Task: estimate the PBEsol result for NiCo6Ge (P-6m2) (+0.75% biaxial strain in the (0001) plane).
Answer: calculated band gap 0.0 eV

Task: estimate the r2SCAN result for Co$_{3}$Mn$_{2}$Ni$_{3}$Pt$_{4}$ (P2/m, no. 10) (+4.5% (001) biaxial strain, out-of-plane dimension fixed).
Answer: density of states within about 0.4 eV of the Fermi level 0.815 states/eV per atom, spin polarisation near the Fermi level -59.97 % and largest spin moment on one atom 3.852 μB

Q: What does BEEF-vdW give for MnNi$_{4}$Pd (F-43m, no. 216) (ferromagnetic alignment)?
A: The density of states within about 0.4 eV of the Fermi level is 1.444 states/eV per atom and the largest spin moment on one atom is 3.868 μB.

Task: estimate the MACE-MPA-0 (machine-learned potential) result for Cd$_{2}$MgO$_{5}$Zn$_{2}$ (C222$_{1}$, no. 20).
Answer: bulk modulus 107 GPa

Task: estimate the PBEsol+DMFT result for BaRu2Ge2 (Fddd).
Answer: largest lasting moment of a d shell in the paramagnet 0.000 μB, largest instantaneous moment of a d shell 1.425 μB and mass enhancement of the quasiparticles 1.126

Q: What does PBE0 give for CSi$_{5}$Sn$_{2}$ (I-4, no. 82) (+2.4% (001) biaxial strain)?
A: The calculated smallest direct gap is 1.335 eV.

Task: estimate the LDA result for wurtzite CuH (+2.4% (0001) biaxial strain, out-of-plane dimension fixed).
Answer: electron effective mass 0.16 m_e

Q: What does HSE12 give for ZnRh7 (Fm-3m)?
A: The longitudinal speed of sound in a polycrystal is 6.150 km/s, the transverse speed of sound in a polycrystal is 3.413 km/s and the elastic Debye temperature is 476.4 K.